We ran r²SCAN+SOC on neutral hydrogen at an interstitial site (Hᵢ) in Zr₄NbN₅ [No. 166] (30-atom cell, from the pure elements) and found that its formation enthalpy is 1.37 eV. When the (101) surface of RuAl2 [I4/mmm] (8.8 Å film) is calculated with r2SCAN, the E_surf is 2.48 J m⁻². When an iron-for-manganese substitution (FeMn) (15-fold site) in Mn₅Si₃ [No. 193] (1 in 20) is calculated with PBEsol+DMFT, the largest screened d-shell local moment in the paramagnetic phase is 0.981 μ_B and the maximum equal-time d-shell moment is 2.172 μ_B. When an InAlO₃(100) slab [No. 62] (5.2 Å film) is calculated with HSE06, the theoretical band-gap energy is 3.03 eV. We ran PBEsol on a Co₃Ni(100) slab [No. 59] (4.0 Å film) and found that its magnetic moment per atom is 1.47 Bohr magnetons per atom. When the (0001) surface of Mo2Cr [P-3m1] (5.3 Å film) is calculated with LDA, the work function φ is 3.72 eV. We ran BLYP on Sr₃HfV₂O₉ [No. 164] and found that its DOS within ~0.4 eV of EF is 0.245 states/eV per atom, its spin polarisation in the vicinity of the Fermi level is 66.33 % and its highest spin magnetic moment among all atomic sites is 0.933 μ_B. When a freestanding sheet of 16H polytype of CdI₂ [No. 186] (2 layers) is calculated with LDA, the E_vac − E_CBM is 4.08 eV. When a Ca₃Sn(0001) slab [No. 194] (5.6 Å film) is calculated with r²SCAN+D3(BJ), the E_surf is 0.86 J m⁻². We ran r²SCAN+D4 on a gold-for-zinc substitution (AuZn) (site 3 of 5) in ordered BeZnS₁.₆Te₀.₄ [No. 8] (1 in 10) and found that its substitution energy E_sub is 2.31 eV. When a chromium-for-iron substitution (CrFe) in FeZrBr₆ [No. 12] (1 in 4) is calculated with r²SCAN0, the theoretical HOMO-LUMO energy gap ΔEHL is 1.910 eV, the total magnetic moment per cell is 0.000 μ_B and the highest spin magnetic moment among all atomic sites is 3.748 μ_B. We ran HSEsol on a KBr₂(010) slab [No. 12] (4.9 Å film) and found that its ionization potential is 7.13 eV.